Computed values

Q: What does r2SCAN give for CaNi4Zn (space group F-43m)?
A: The shortest Ni–Ni bond length is 2.40 Å, the Ca–Ni nearest-neighbor distance is 2.84 Å and the Ni–Zn nearest-neighbor distance is 2.84 Å.

Q: What does r2SCAN give for tetragonal PaPd6Cu (space group No. 123)?
A: The shortest Pd–Pd bond length is 2.76 Å, the Pd–Cu nearest-neighbor distance is 2.79 Å and the Pa–Pd nearest-neighbor distance is 2.82 Å.